PBE+D3 run on trigonal Ga3AlAs2Sb2(11-20) slab (P3m1, no. 156), 8.4 Å film finished: ionization energy = 4.86 eV
PBE run on orthorhombic GaAl4P3As2(100) slab (Imm2, no. 44), 5.9 Å film finished: ionization energy = 5.46 eV
PBEsol run on wurtzite AlP(10-10) slab (P63mc, no. 186), 6.7 Å film finished: ionization energy = 5.77 eV
LDA run on monoclinic Bi2SbGaTe6 (Cm, no. 8), two-dimensional (2D) nanosheet, 2 layers finished: ionization energy = 5.11 eV
HSE06@PBE run on tetragonal BaZnAsF(100) slab (P4/nmm, no. 129), 4.2 Å film finished: ionization energy = 4.36 eV
PBE0@PBE run on orthorhombic Cd2HgSTe2(010) slab (Imm2, no. 44), 8.9 Å film finished: ionization energy = 6.05 eV
HSE03 run on monoclinic ZrSnS4 (P2/m, no. 10), two-dimensional (2D) nanosheet, 4 layers finished: ionization energy = 6.90 eV
r²SCAN+rVV10 run on BiAs2Sb3Se4Te5, sheet (remark: doubtful) finished: ionization energy = 4.86 eV
PBEsol run on monoclinic ZrTiO4(001) slab (C2/m, no. 12), 14.5 Å film finished: ionization energy = 6.90 eV
PBEsol run on orthorhombic Ge5Si(100) slab (Imm2, no. 44), 6.0 Å film, hydrogen-capped finished: ionization energy = 4.60 eV
HSE06 run on Sb2Te3, two-dimensional (2D) nanosheet finished: ionization energy = 5.31 eV
PBEsol+D3(BJ) run on monoclinic HgZn3S4(010) slab (Cm, no. 8), 7.7 Å film finished: ionization energy = 6.10 eV
HSE06 run on trigonal SnSi2(11-20) slab (P-3m1, no. 164), 8.3 Å film, hydrogen-capped finished: ionization energy = 5.13 eV
WC run on tetragonal SrPbHf2O6(100) slab (I-42m, no. 121), 8.6 Å film finished: ionization energy = 5.56 eV
HSE06@PBE run on trigonal WSSe (P-3m1, no. 164), two-dimensional (2D) nanosheet, 2 layers finished: ionization energy = 4.75 eV
LDA run on trigonal SrMg2N2(11-20) slab (P-3m1, no. 164), 7.3 Å film finished: ionization energy = 3.64 eV
PBEsol run on rhombohedral CdHgTe2(11-20) slab (R3m, no. 160), 6.9 Å film finished: ionization energy = 5.06 eV
vdW-DF-cx run on 1T-SnSe2 (P-3m1, no. 164), two-dimensional (2D) nanosheet, 1 layer finished: ionization energy = 6.05 eV
PBEsol run on trigonal CaMgTe2(11-20) slab (P3m1, no. 156), 9.5 Å film finished: ionization energy = 5.49 eV
PBEsol run on tetragonal SnSi2Ge3(100) slab (I-4m2, no. 119), 8.1 Å film, hydrogen-capped finished: ionization energy = 4.36 eV
PBE run on double perovskite Ba2ZnMoO6(110) slab, 5.8 Å film finished: ionization energy = 5.28 eV
PBE run on wurtzite GaP(10-10) slab, 10.1 Å film finished: ionization energy = 5.25 eV; vs lab value: GaP (F-43m): ionisation energy = 6.01 eV
PBE+D3(BJ) run on monoclinic MoSSe (Cm, no. 8), two-dimensional (2D) nanosheet, 2 layers (remark: doubtful) finished: ionization energy = 5.20 eV
HSE06@PBE run on rhombohedral CdZnS2(11-20) slab (R3m, no. 160), 7.9 Å film finished: ionization energy = 6.78 eV